DFT results

tin monotelluride, 2D form, uniaxially strained in-plane by +1.5%, normal to a shortest lattice vector
functional: PBE
remark: doubtful: the k-points may have missed a band edge, or a crossing of bands
electron affinity (EA): 3.51 eV

cubic double perovskite Sr2CdWO6, 2 GPa
functional: HSE06@PBE
calculated bandgap: 4.77 eV